| Formula | System | Functional | Remark | Initial-state part of the C 1s shift (relative to C bonded to O and Mo in gaseous hexacarbonylmolybdenum) [eV] |
|---|---|---|---|---|
| bare AlN (10-10) substrate | C atom (bonded to O and Mo, and to N of the surface; C-O 1.33 Å, C-Mo 2.22 Å, C-surface N 1.35 Å) of intact adsorbed Mo(CO)6, areal coverage of 1.08 per square nanometer | r2SCAN ΔSCF on r2SCAN+rVV10 geometries | not checked against measurements; a bond of the surface opens | -0.75 |